DFT results

## orthorhombic BaLaAgSe3 (Pnma)
r²SCAN+rVV10 results
main component Vzz of the EFG tensor at La: 3.47 ×10²¹ V/m²
asymmetry parameter η of the La EFG tensor: 0.10
absolute value of eQV_zz/h at the lanthanum nucleus: 17.3 MHz
highest La NQR frequency: 3.70 MHz

## orthorhombic La2IrZn (Amm2)
r²SCAN results
interband part of Im ε(ω) at a photon energy of 0.5 eV: 91
interband part of Im ε(ω) at a photon energy of 0.75 eV: 55
interband part of Im ε(ω) at a photon energy of 1 eV: 33
interband part of Im ε(ω) at a photon energy of 1.25 eV: 19
interband part of Im ε(ω) at a photon energy of 1.5 eV: 17
interband part of Im ε(ω) at a photon energy of 2 eV: 18